[r²SCAN] metamunirite (NaVO3): decomposition energy ΔEd (compound minus competing phases) = 25 meV per atom
[r²SCAN] tetragonal SrAl2ThO6 [I4/mmm, no. 139]: decomposition energy ΔEd (compound minus competing phases) = 35 meV per atom
[r2SCAN+rVV10] KAs2Te [Pnma]: decomposition energy ΔEd (compound minus competing phases) = 14 meV per atom
[r2SCAN+U] tetragonal CrMoO4 [I41md, no. 109]: decomposition energy ΔEd (compound minus competing phases) = -22 meV per atom